Compound  Case  Method  Remark  Mean QTAIM charge of added oxygen bonded to 2 neighbouring Ge, with at least one such neighbour more than 0.6 Å above it [e]  avg. O-Ge bond length (added O bonded to 2 Ge, ≥1 of them over 0.6 Å above it) [Å]
Cl-passivated Ge(111), one Cl per top Ge, with 7.2 nm⁻² O added by adsorption  cell area 1.25 nm²  r²SCAN+rVV10  a rebuilt layer, which a real surface needn't reach  -1.29  1.766